DFT results

| Crystal | Space group | Theory | Result |
|---|---|---|---|
| CaAl<sub>2</sub>F<sub>8</sub> | C2/c, #15 | r2SCAN | Pugh's ductility index (B/G) 1.85; speed of sound (longitudinal) 5.22 km s⁻¹; speed of sound (transverse waves) 2.93 km s⁻¹; average sound speed v<sub>avg</sub> 3.26 km s⁻¹; T<sub>D</sub> 420 K; minimal lattice thermal conductivity (k<sub>min</sub>) 1.2 W m-1 K-1 |
| AgMg(SO4)2 | C2/m | r2SCAN | total magnetic moment per atom 0.00 Bohr magnetons per atom |
| HgZnSe2 | Pmn21 | r2SCAN+rVV10 shifted to the HSE06 gap | refractive index for 589 nm light polarised parallel to the a-axis 2.96; refractive index along the b axis at 589 nm 3.05; index of refraction for c-polarized light (589 nm) 2.99 |
| Sr2MnTeO6 | P21/c | r2SCAN+U | ⟨V<sub>Bader</sub>⟩(Sr) 16.1 Å³; ⟨V<sub>Bader</sub>⟩(Mn) 9.3 Å³; ⟨V<sub>Bader</sub>⟩(Te) 8.4 Å³; ⟨V<sub>Bader</sub>⟩(O) 13.4 Å³ |
| Y<sub>2</sub>MgPt<sub>2</sub> | P4/mbm, #127 | r2SCAN | calculated energy band gap 0.00 eV |
| La<sub>2</sub>MgRh<sub>3</sub>Si<sub>4</sub> | P-4m2, #115 | r2SCAN | real relative permittivity (n² − k²) at 633 nm -2.7; ε″(633 nm) 13 |
| Gd<sub>2</sub>FeCo<sub>2</sub> | Immm, #71 | r2SCAN | total magnetic moment per atom 2.18 Bohr magnetons per atom |
| V<sub>5</sub>Mo<sub>2</sub>Rh | I4/mmm, #139 | r2SCAN | ρ × λ (worst axis) 10.8 ×10⁻¹⁶ Ω m² |
| Rh4IrPt5 | P-1 | r2SCAN | single-crystal elastic constant C44 135 GPa; single-crystal elastic constant C55 121 GPa; single-crystal elastic constant C66 117 GPa; single-crystal elastic constant C14 3.6 GPa; single-crystal elastic constant C15 11.4 GPa; single-crystal elastic constant C16 -18.7 GPa |
| double perovskite Sr<sub>2</sub>YSbO<sub>6</sub> | - | r2SCAN | non-SOC r2SCAN band gap 4.79 eV |
| Na2Mn2Si2O7 | P21/c | r2SCAN+U | conduction-band effective mass along b 0.46 m_0; electron effective mass at 20° from the normal to the ab plane 0.47 m_0; m<sub>e</sub>* at 17° from [10−1] 0.48 m_0 |
| CaCrGe<sub>2</sub>O<sub>6</sub> | P2<sub>1</sub>/c, #14 | r2SCAN+U shifted to the HSE06 gap | long-wavelength refractive index 1.87; high-frequency dielectric constant 3.50; refractive index n (λ = 589 nm) 1.94; double refraction at long wavelengths 0.033; birefringence Δn at 589 nm 0.072; threshold energy for direct absorption of 1 per micrometer 2.47 eV |
| NaCaGeO<sub>3</sub>(OH) | P2<sub>1</sub>, #4 | r2SCAN | main component V<sub>zz</sub> of the EFG tensor at Na 2.03 ×10²¹ V/m²; η<sub>Q</sub>(Na) 0.45; magnitude of the Na quadrupole coupling constant 5.10 MHz; position of the highest-frequency peak in the sodium NQR spectrum 2.63 MHz; main component V<sub>zz</sub> of the EFG tensor at Ca -1.66 ×10²¹ V/m²; η<sub>Q</sub>(Ca) 0.41 |
| TiRhZn<sub>2</sub> | P2<sub>1</sub>/m, #11 | r2SCAN | CIE 1976 lightness 75; a* 2; b* (CIELAB color) 0.00; CIELAB chroma C* 2 |
| La2Rh4PtB4 | Fmmm | r2SCAN | 450 nm reflectance 40 %; 550 nm reflectance 48 %; 633 nm reflectance 53 %; 650 nm reflectance 54 % |
| TiW<sub>3</sub> | Immm, #71 | r2SCAN | Ti 3d partial density of states at the Fermi level per eV per Ti atom 0.99; W 5d partial density of states at the Fermi level per eV per W atom 0.49 |